Computed values

At the r2SCAN+SOC level, P_B in LaNi₄B (P3̄1m) (1 in 6) shows a density of states within about 0.4 eV of the Fermi level of 0.569 states/eV per atom.

According to PBEsol, Cuᵢ⁰ in PdAu₆Cu (P4/mmm) (32-atom cell) has a density of states within about 0.4 eV of the Fermi level of 0.307 states/eV per atom.

According to r2SCAN+SOC, Au_Ta in hexagonal TaSi₂ (11.1% Au) has a density of states within about 0.4 eV of the Fermi level of 0.285 states/eV per atom.

According to r2SCAN, a neutral Mg-on-Zr antisite in MgZr2Sn (I4/mmm) (36-atom cell) has a density of states within about 0.4 eV of the Fermi level of 0.627 states/eV per atom.

At the EV93 level, Mn₄GaAl₃ (Pmmm) shows a density of states within about 0.4 eV of the Fermi level of 0.557 states/eV per atom, a spin polarisation near the Fermi level of -36.42 % and a largest spin moment on one atom of 2.663 μB.

According to LDA, Y3Zn2Ga (C2/m) has a density of states within about 0.4 eV of the Fermi level of 0.801 states/eV per atom.

At the MS0 level, In_Mg in SrCa₃Mg (Pm3̄m) (1 in 6) shows a density of states within about 0.4 eV of the Fermi level of 0.908 states/eV per atom.

According to HSE12s, a neutral Se vacancy (6-fold site) in In6Se3S2 (C2/m) (33-atom cell) has a density of states within about 0.4 eV of the Fermi level of 0.277 states/eV per atom.